DFT results

crystal & functional & E_abs(Bi³⁺, A band) [eV] \\
\hline
cubic RbSrCl3 & r2SCAN with spin-orbit coupling, ΔSCF scaled to measurement & 3.67 \\